{"compound": "B1 C1 Dy2", "space_group": "Cmcm", "method": "r2SCAN", "enthalpy of formation [eV per atom]": -0.39}
{"compound": "Ag2 K1 Se4 Ta1", "space_group": "Ama2", "method": "r2SCAN+rVV10", "enthalpy of formation [eV per atom]": -0.73}
{"compound": "La2 O4", "space_group": "C2/m", "method": "r2SCAN", "enthalpy of formation [eV per atom]": -3.14}
{"compound": "Hf1 Mn3", "space_group": "I4mm", "method": "r2SCAN", "enthalpy of formation [eV per atom]": 0.07}